GAM predicts that ZnTa2O6 (Imm2, #44) has a calculated minimum direct energy gap of 2.925 eV. In the lab, ZnTa2O6 (Pbcn) shows a band gap of 4.36 eV. HSE predicts that Cs2YbCl4 (I4/mmm, #139) (biaxially strained by +1.5% in the (001) plane) has a calculated minimum direct energy gap of 2.772 eV, a strain energy per atom of 2.054 meV per atom and a mean in-plane stress (negative in compression) of 0.569 GPa. GW (G₀W₀@PBE) gives KAuSe (Cmcm) a calculated minimum direct energy gap of 3.231 eV. B1WC gives Ag2ZnSiS4 (Pmn21) (+2% biaxial strain in the (001) plane) a calculated minimum direct energy gap of 2.396 eV. As measured, unstrained Ag2ZnSiS4 (Pc) has an optical gap of 3.28 eV. HSE predicts that SrPbSn2O6 (R3, #146) (uniaxially strained by -1.6% along [0001]) has a calculated minimum direct energy gap of 3.827 eV. r²SCAN+D3(BJ) predicts that Bi3SbS4Br4 (P1) (+2.4% biaxial strain in the (100) plane) has a calculated minimum direct energy gap of 2.035 eV. HSE06+D3 predicts that tetragonal CHN (I4mm, #107) has a calculated minimum direct energy gap of 8.811 eV. HISS+SOC gives ordered In0.2Ga0.8Sb (I-4, #82) a calculated minimum direct energy gap of 0.680 eV.